## Si(111), with one H on each top Si atom, etch step (*Si)Si(OH)3 + H2O2(g) → *Si(OH) + Si(OH)4(g) (H2O2 breaking the last Si-Si back bond; once the site has reacted with 2 H2O), 1.15 nm² cell
r²SCAN+rVV10 results
remark: may include the relief of strain in an etched pit
vibrational zero-point energy of the separated products relative to that of the separated reactants: 0.02 eV